Simulation summary

revPBE0 run on BaP3 (P21/c) finished: lowest photon energy hν with α ≥ 10 μm⁻¹ = 3.188 eV, reflectance R at λ = 589 nm = 24.96 %, optical constant n at 589 nm = 2.997, extinction coefficient at 589 nm = 0.000, optical constant n at 193 nm = 2.310, extinction coefficient at 193 nm = 1.895
PET-OMat-S (machine-learned potential) run on K3SeF (Pm-3m) finished: arithmetic mean of the Voigt and Reuss shear moduli = 14.21 GPa, isotropic Young's modulus in the Voigt–Reuss–Hill (VRH) scheme = 35.05 GPa, elastic constant C11 = 48.85 GPa, elastic constant C12 = 8.41 GPa, elastic constant C44 = 11.19 GPa, ν_VRH = 0.233
r²SCAN run on Sc4Pt3In (R-3m) finished: DOS within ~0.2 eV of E_F = 0.555 states/eV per atom, arithmetic mean of the Voigt and Reuss shear moduli = 34.51 GPa, isotropic Young's modulus in the Voigt–Reuss–Hill (VRH) scheme = 94.82 GPa, elastic constant C11 = 184.2 GPa, elastic constant C12 = 109.4 GPa, elastic constant C13 = 88.08 GPa
HSE06 run on MgBe3Se4 (P-43m), under biaxial strain of +1.5% in the (001) plane finished: calculated lowest direct bandgap = 3.488 eV, orientationally averaged effective hole mass (harmonic average) = 0.472 m_e, strain energy = 3.030 meV atom⁻¹, mean in-plane stress (negative in compression) = 1.583 GPa